According to rev-vdW-DF2, a SiCl2CH3 surface species on NiSi(010) with Ni and Si in the outermost layer (axis lengths b < a < c) has a net Bader charge of the adsorbate of -0.25 e, a ΔWF on adsorption, 1.16 nm² per adsorbate of -0.32 eV and a largest harmonic frequency of the adsorbed species of 3033 cm-1.
According to rev-vdW-DF2, Zr(CH3O)(MeCp)2(CH2) adsorbed on Al-terminated D023-ZrAl3(110) has a net Bader charge of the adsorbate of -1.27 e, a ΔWF on adsorption, 2.45 nm² per adsorbate of -0.79 eV and a largest harmonic frequency of the adsorbed species of 3159 cm-1.